First-principles data

Formula & Space group & Case & Theory & Remark & Result \\
\hline
amorphous oxide with a metal composition of In:Ga:Zn = 3:1:2 & - & O atom (bonded to 1 In, 1 Ga and 1 Zn; 3.61 Å from the defect) at an O vacancy (charge 0; the missing O was bonded to 3 In; nearest metals In at 1.9 Å, In at 1.9 Å, In at 2.3 Å, Zn at 3.5 Å and Zn at 3.5 Å) & r²SCAN & not checked against measurements; a learned potential made the glass; with the core hole its sign may differ & initial-state chemical shift of the O 1s binding energy from its mean in the defect-free film -0.38 eV; O 1s binding energy shift without final-state effects, relative to the same atom in the absence of the defect -0.09 eV \\
clean surface of HfO₂ in the amorphous phase & - & surface Hf atom (bonded to 5 O, and to O of the adsorbate; 1.7 Å below the adsorbate-free surface's top heavy atom) beside intact adsorbed MeOH, coverage 0.84 × 10¹⁴ cm⁻² & PBEsol ΔSCF on r2SCAN+rVV10 geometries & its lab check passed, but had no case like this; one small patch, and a learned potential made the glass; at best metastable, as a reacted form is lower; less sure for a transition metal in a compound & Hf 4f7/2 binding energy shift relative to the substrate peak 0.51 eV \\
second TS in the aqueous Al-N bond-breaking reaction between HF and the AlCl₂(H₂O)-NH₂ cluster model of AlN & - & 3 further explicit waters, etchant at 1 mol/L, a path on which the metal first binds the new group; at this point: Al-N breaks and H transfer & ωB97M-V/SMD//B3LYP-D4 & - & Al-N WBO (bond to leaving group) 0.11; intrinsic atomic orbital partial charge on the central aluminum atom 1.24 e; q_IAO(leaving N) -0.84 e \\
tetragonal Ru₂Al₃ & I4/mmm & bound P–vacancy pair, with the vacancy on the Al site,, most favorable of the nonequivalent Al sites, P surrounded by 5 Ru and 5 Al atoms & r²SCAN & not checked against measurements & Eb of interstitial P to the vacancy (no ZPE, Eb > 0 for attraction) 5.99 eV; Eb of interstitial P to the vacancy (with ZPE, Eb > 0 for attraction) 6.01 eV \\
oxidative addition IrH(PF₃)₃(g) + SiH₂Cl₂(g) → IrH(SiH₂Cl)Cl(PF₃)₃(g) & - & - & r2SCAN-D4//ωB97X-D3(BJ) & the same calculation in ωB97M-V missed its lab check on transition metals' reaction enthalpies; the path may end in a higher isomer of the product & H(products) − H(reactants) at 298 K -71.8 kJ mol⁻¹ \\
CHCHCCO* fragmentation step giving CHCHC* + CO* on an Rh(100) slab & - & - & RPBE//rev-vdW-DF2 & not checked against measurements & reaction energy E_rxn, non-interacting separate adsorbates -0.62 eV \\
solid C7H20BNOSi (SMILES [BH3-][N+]1([Si](C)(C)C)CCOCC1) & - & molecular solid, P21/c, 4 f.u. per primitive cell & rev-vdW-DF2 & - & d_avg(B–N) 1.624 Å; d_avg(Si–C) 1.872 Å; d_avg(Si–N) 1.862 Å; closest approach of boron and hydrogen atoms in different molecules 2.58 Å; shortest nonbonded H...H distance between molecules 2.11 Å; closest approach of oxygen and hydrogen atoms in different molecules 2.42 Å \\
NbSi2 & P6222 & free-standing 1.1 nm thick (0001) film, 5 atomic layers & r²SCAN & - & DOS at EF 0.892 states/(eV atom) \\
BaF₂ surface with (111) orientation & - & reaction Ba* + 2 F* + 2 H2(g) → Ba vacancy + BaH2(g) + 2 HF(g) at a top Ba atom (originally bonded to 7 F), 1.48 nm² surface cell & RPBE//r2SCAN+rVV10 & r2SCAN+rVV10 missed its lab check on which materials etch & overall reaction energy per atom removed 8.95 eV \\
GaN (gallium(III) nitride) & P6₃mc & ordered alloy formed by replacing 1 out of every 8 Ga atoms with Sc, hexagonal wurtzite, P3m1-symmetric Ga₇ScN₈ cell with no net charge, stretched along [0001], free of lateral and shear stress & RPBE & - & σ_true at 1% tensile strain 2.56 GPa; σ_true at 2.5% tensile strain 6.34 GPa; σ_true at 5% tensile strain 12.4 GPa; σ_true at 7.5% tensile strain 17.7 GPa; σ_true at 10% tensile strain 21.6 GPa; σ_true at 12.5% tensile strain 23.1 GPa \\
hawleyite (cadmium(II) sulfide) & - & Pb_{Cd} center & DD-RSH-CAM & a further charge may be stable & most positive stable charge 2 e; q_min (lowest stable charge state) 0.00 e \\
S diffusion along the coincidence interface of Cu(111) with N-terminated wurtzite AlN(000-1) & - & 13:9 supercell match, relative rotation 13.9°, with the strain (-2.2% and -2.2%) applied to AlN & r²SCAN & this method missed its lab check; an idealized interface; the cell's two interfaces act on each other across the thin layer & S_Cu–V_Cu pair migration barrier along [1̄01] 1.19 eV; S_Cu–V_Cu pair migration barrier along [12̄1] 1.19 eV; barrier to sulfur migration by an interstitial or interstitialcy mechanism along [1̄01] 0.57 eV; barrier to sulfur migration by an interstitial or interstitialcy mechanism along [12̄1] 0.57 eV \\
P21/c monoclinic phase of HfO₂ with Be dopants at 3.12% of cation sites and charge-neutralizing O vacancies at 1.56% of sites & - & in-plane cell vectors of the polar phase's (001) plane scaled by 0% biaxial strain, own orientation of lowest energy, one special quasi-random Hf₃₁BeO₆₃ cell & HSE06 on r2SCAN+rVV10 geometries & not checked against measurements & total energy difference with respect to the Pca2_1 ferroelectric film -63.7 meV per formula unit \\
amorphous In-Ga-Zn oxide (In:Ga:Zn = 3:2:1) & - & In atom (bonded to 6 O at 2.12 to 2.22 Å), defect-free, quenched sample 6 & LAK on r2SCAN geometries & such values missed their lab check, which had only other elements; a learned potential made the glass & ¹¹⁵In NMR quadrupolar coupling parameter C_Q -81 MHz \\
amorphous In-Ga oxide (In:Ga = 1:5) & - & O atom (bonded to 3 Ga; 2.57 Å from the defect) at an O vacancy with two H 4.0 and 5.8 Å away (charge +2; as one H on metal and a hydroxyl; the missing O was bonded to 3 Ga; the metals nearest to the vacant site are Ga at 2.1 Å, Ga at 2.2 Å, Ga at 2.6 Å, Ga at 2.8 Å and Ga at 3.0 Å) & HSE06 on r2SCAN geometries & such values missed their lab check; a learned potential made the glass; includes a lasting rearrangement of the glass & ¹⁷O quadrupole coupling C_Q (eQV_zz/h) 5.42 MHz \\
vacuum-separated ZrO₂ (101) slab containing 8 cation planes and constructed from the non-centrosymmetric orthorhombic structure (space group Pca2_1) & - & polar c axis, +1.5% in-plane biaxial strain, 1 OH⁻ on the P+ face and 1 H⁺ on the P− face per 38 Å² & r2SCAN+rVV10 & not checked against measurements; the bare film is only metastable & H₂O uptake energy of the bare film, normalised to the number of charge pairs placed on its faces (negative if favourable) -3.051 eV \\
alpha-Al2O3 & R-3c & Ag on Al's site, charge -1, spin 1/2, about C1 symmetry, nucleus: Al with 6 O at 1.82 to 2.01 Å, 2.83 Å from the atom with the most spin & r2SCAN on HSE06 geometries & - & ²⁷Al CQ 1.89 MHz; net unpaired spin inside the atomic Voronoi polyhedron -0.002 electrons \\
galena (PbS) & Fm-3m & N on S's site & r2SCAN+rVV10 with HSE06 band edges & this method missed its lab check & most positive stable charge 0.00 e; q_min (lowest stable charge state) -1 e \\
adsorbate-free Co (0001) facet & - & Cl atom (bonded to W, and to Co of the surface) of intact adsorbed WCl5, coverage 1.19 × 10¹⁴ cm⁻² & r2SCAN ΔSCF on r2SCAN+rVV10 geometries & its lab check passed, but had no case like this & Cl 2p3/2 core-level binding energy (CLBE, Fermi-level reference, aligned to one measured peak) 198.77 eV \\
indium zinc oxide (amorphous, 5 In per 1 Zn) & - & O atom (bonded to 4 In; 2.52 Å from the defect) at an O vacancy (charge +2; the missing O was bonded to 4 In; nearest metals In at 2.0 Å, In at 2.5 Å, In at 2.9 Å, In at 3.0 Å and Zn at 3.2 Å) & LAK on r2SCAN geometries & such values missed their lab check; a learned potential made the glass; includes a lasting rearrangement of the glass & ¹⁷O quadrupole coupling C_Q (eQV_zz/h) 1.96 MHz \\
polar orthorhombic (Pca21) ZrO2 with La on 3.12% of the cation sites and V on 3.12% of the cation sites & - & stress-free, one quasi-random Zr30LaVO64 cell, uniform polarization reversal through the tetragonal structure & LDA & not checked against measurements & ΔEsw (switching barrier) 20.5 meV per formula unit; energy of the switched state relative to the initial state, with the dopant sites unchanged -9.2 meV per formula unit; half of the polarisation reversal 2P_s along the c-axis 51.4 μC/cm2 \\
amorphous Ga-Zn oxide (Ga:Zn = 1:5) & - & O atom (bonded to 1 Ga and 3 Zn; 2.95 Å from the defect) at interstitial H (charge -1; as H on metal; nearest metals Zn at 1.7 Å, Zn at 2.0 Å, Zn at 2.4 Å, Zn at 2.5 Å and Zn at 2.9 Å) & r²SCAN & not checked against measurements; a learned potential made the glass; usually not the lowest form at this charge; without the cell's charged background, about 0.2 eV higher per unit of positive charge; with the core hole its sign may differ & initial-state chemical shift of the O 1s binding energy from its mean in the defect-free film 0.01 eV; O 1s binding energy shift without final-state effects, relative to the same atom in the absence of the defect -0.04 eV \\
bare θ-TaN(0001), ending in Ta & - & surface Ta atom (bonded to H and 3 N; level with the adsorbate-free surface's top heavy atom; one of 2 alike) beside reacted hexafluoroacetylacetone (enol) (split into C5HF6O2 (on Ta) and H (on Ta)), coverage 1.12 × 10¹⁴ cm⁻² & PBEsol ΔSCF on r2SCAN+rVV10 geometries & its lab check passed, but had no case like this; the surface is metastable, as it has a lower form; other products may be lower & Ta 4f7/2 binding energy shift relative to the substrate peak -0.57 eV \\
elementary step ZrCl₄(ads) + AlH₂(ads) → AlH₂Cl(ads) + ZrCl₃(ads) on Al-terminated D0_23 ZrAl₃(110) & - & - & r2SCAN+rVV10//rev-vdW-DF2 & the same calculation in rev-vdW-DF2 missed its lab check & ETS − EIS, with the reactants adsorbed separately as the initial state 0.51 eV \\
shorted parallel-plate capacitor made of (0001)-oriented WZ Al₀.₈₆Sc₀.₁₄N and (111)-oriented, nitrogen-terminated TaN electrodes & - & monodomain film with 8 cation planes and abrupt contacts, minority cation ordered in zigzag chains, mismatch taken up by straining the rocksalt TaN, contact at the head end of P & r2SCAN+rVV10 & not checked against measurements; an electrode reconstructed & interfacial Al–Ta contact density (Al in the film, Ta in the electrode) 11.5 per nm²; shortest distance from a film aluminum atom to an electrode tantalum atom 3.03 Å; mean separation of film Al and electrode Ta atoms in contact across the interface 3.23 Å; interfacial Sc–Ta contact density (Sc in the film, Ta in the electrode) 4.9 per nm²; shortest distance from a film scandium atom to an electrode tantalum atom 3.17 Å; mean separation of film Sc and electrode Ta atoms in contact across the interface 3.36 Å \\
Si–Si scission by NH₂O⁻(aq) at SiF₂-Si in a Si(100) cluster model (edge site, H-terminated Si10 cage) & - & explicit solvation by 3 further H2O, 1 mol dm⁻³ etchant, by an associative mechanism & ωB97M-V/C-PCM//B3LYP-D4 & this method missed its lab check; no saddle was found, so a constrained structure stands in for it & ΔG_TS1 relative to the sum of the isolated reactants (Si–O bond making, T = 25 °C) 31.9 kJ mol⁻¹; Gibbs energy of the fourth transition state relative to the separated reactants (Si-Si breaks, 25 °C) -56.9 kJ/mol \\
α-quartz GeO2 & P3121 & Al on Ge's site next to Al on Ge's site, charge -1, spin 1/2, about C1 symmetry, nucleus: O with 2 Al at 1.83 to 1.84 Å, with the most spin & HSE06 & - & smallest-magnitude principal value of the ¹⁷O hyperfine tensor 84.5 MHz; principal component of A(¹⁷O) with the second-largest magnitude 85.0 MHz; ¹⁷O A-tensor eigenvalue of largest magnitude -310 MHz; core-polarization contribution to the ¹⁷O isotropic hyperfine coupling constant 110 MHz \\
O at an interstitial site in amorphous In-Zn oxide (In:Zn = 1:3 at. ratio) & - & site where it relaxes to a peroxide ion at charge 0, O bonded to Zn (1.94, 2.08, 2.15 Å) and its partner O bonded to Zn (1.99, 2.14, 2.29 Å) & HSE06 (relaxed in HSE06) & a learned potential made the glass; not checked against measurements, and a related check on crystals missed; one site in one model; includes a lasting rearrangement of the glass; a lower form of another sort isn't counted & (−/0) CTL below the CBM -0.14 eV; (2−/−) CTL below the CBM 1.29 eV; (2−/−) CTL above the VBM 0.83 eV \\
glassy Ga₂O₃ & - & O atom (bonded to 3 Ga at 1.81 to 1.89 Å), sample 6, generated by quenching, no defect introduced & r2SCAN with semicore states & such values missed their lab check; a learned potential made the glass & ¹⁷O quadrupole coupling C_Q (eQV_zz/h) 5.78 MHz \\
Si(110) covered with hydrogen except at the reacting site & - & band of the bend of SiH bonded to three Si (8 modes per cell) at the reacting site after the step BCl3(g) → BCl2* + Cl* (at two bonded surface atoms (bare Si and bare Si)), cell area 1.3 nm² & PBEsol & not checked against measurements; the product may have lower forms; rough, from few k-points & in-plane IR intensity per cell (x + y) 2000 km/mol \\
amorphous oxide with a metal composition of In:Ga:Zn = 2:3:1 & - & O atom (bonded to 1 In and 2 Ga; 3.36 Å from the defect) at an O vacancy (charge +2; the missing O was bonded to 2 In and 2 Ga; nearest metals Ga at 2.2 Å, In at 2.4 Å, In at 2.5 Å, Ga at 3.0 Å and Ga at 3.3 Å) & LAK on r2SCAN geometries & such values missed their lab check; a learned potential made the glass & ¹⁷O quadrupole coupling C_Q (eQV_zz/h) 5.14 MHz \\
H interstitial near the o-HfO₂(100)/a-SiO₂ interface & - & on the a-SiO₂ side, 1.9 Å from interface 1, bonds: 1 O at charge +1, 1 Si at charge -1 & HSE06 & one site in one model; a metastable level; the H stays a proton, with its electrons on the stack's own atoms; this method missed its lab check & Fermi energy, from the orthorhombic HfO₂ VBM, at which charge states +1 and 0 are equally stable 5.72 eV; adiabatic (+1/0) trap level below the orthorhombic HfO₂ conduction band 0.31 eV; (+1/0) charge transition level above the VBM of amorphous SiO₂ 6.25 eV; (+1/0) charge transition level below the CBM of amorphous SiO₂ 1.22 eV \\